Calculated properties

With LDA, we obtain for NiPt₃Au₄ (space group R-3m) (remark: doubtful: it includes the strain energy of another functional's geometry) an energy of formation of 0.10 eV/atom.

With PBEsol, we obtain for Na2TlInBr4 (space group P2/m) (+3% uniaxial strain along [100]) a volume of 30.7 Å³/atom.

Calculations on V6MoRh (space group Cmmm) with PBEsol yield a density of states within about 0.2 eV of the Fermi level of 0.811 states/eV per atom, a shear modulus (Hill average) of 79.58 GPa, a Young's modulus (Hill average) of 213.8 GPa, a Poisson's ratio (Hill average) of 0.343, a longitudinal speed of sound in a polycrystal of 6.484 km/s and a transverse speed of sound in a polycrystal of 3.167 km/s.

Measurements on GaPO4 (trigonal, P3121) find a formation enthalpy of -1413 kJ/mol. Calculations on CrVO4-type GaPO4 (space group Cmcm) with r2SCAN yield an energy of formation of -2.28 eV/atom.